DFT results

Q: What does PBE+D3(BJ) give for an atomically thin sheet of Sb2Se3 (diantimony triselenide) (space group Pnma, No. 62) (thickness of 2 layers)?
A: The cleavage energy E_cl is 0.56 J m-2.

Task: estimate the HSE06@PBE result for the (010) surface of orthorhombic BaCl2 (space group Pnma) (7.0 Å film).
Answer: computed smallest direct gap 6.423 eV